| formula | method | remark | result |
|---|---|---|---|
| TiCl4* + AlCl3* ⟶ AlCl4* + TiCl3* step at the Al-terminated γ-TiAl (110) slab | rev-vdW-DF2 | close to its periodic image, so may depend on the cell's size | Ti-Cl bond length in the transition state (breaking bond) 4.35 angstrom; r(Cl···Al) of the newly forming bond in the transition structure 2.66 angstrom; imaginary frequency of the transition state (magnitude, rigid slab) 39 1/cm; net QTAIM charge on the adsorbate in the transition state -2.99 e; zero-point energy contribution to the forward activation barrier -0.01 eV |
| *TiCl3 → *TiCl2 + *Cl on C54-TiSi2(111) (Si-terminated) | rev-vdW-DF2 | the saddle has no imaginary mode on a rigid slab; an earlier saddle may be higher; the saddle is mainly another motion than the bond's breaking | Ti-Cl bond length in the transition state (breaking bond) 2.62 angstrom; net QTAIM charge on the adsorbate in the transition state -0.44 e; zero-point energy contribution to the forward activation barrier -0.02 eV |
| reaction Ti(NH2)CpCl* → Ti(NH2)(Cp)* + Cl* on N/Ti-terminated TiN(100) | rev-vdW-DF2 | - | Ti-Cl bond length in the transition state (breaking bond) 3.48 angstrom; imaginary frequency of the transition state (magnitude, rigid slab) 71 1/cm; net QTAIM charge on the adsorbate in the transition state -0.42 e; zero-point energy contribution to the forward activation barrier -0.03 eV |
| reaction Al(N(CH3)2)2* + TiCpCl3* → Al(N(CH3)2)2Cl* + TiCpCl2* on Al-terminated Al3Ti(110) | rev-vdW-DF2 | - | Ti-Cl bond length in the transition state (breaking bond) 2.99 angstrom; r(Al···Cl) of the newly forming bond in the transition structure 4.21 angstrom; imaginary frequency of the transition state (magnitude, rigid slab) 60 1/cm; zero-point energy contribution to the forward activation barrier 0.00 eV |